First-principles data

r2SCAN+rVV10 run on CCu2Te3 in P3121 finished: density = 5.72 g/cm³, energy above competing phases = 317 meV/atom, cohesive energy = 3.64 eV/atom, states at Fermi level = 0.47 per eV per atom
r2SCAN+rVV10 run on Ga2GeSb in R3m, no spin finished: cohesive energy = 3.27 eV/atom, states at Fermi level = 0.123 per eV per atom